Simulation summary

| crystal | system | functional | remark | kinetic energy of the projectile [eV] |
|---|---|---|---|---|
| amorphous HfO2 with 6.7 OH per nm² | one impact of a neutral 25 eV Ar atom, incident along the normal, on a line that passes 1.81 Å from H 0.8 Å below the top and 1.95 Å from O 1.2 Å below the top, slab at 0 K, at the moment of the greatest force on the projectile | r²SCAN molecular dynamics | the total energy wasn't well conserved; one trajectory, not a mean; a learned potential made the glass | 6.11 |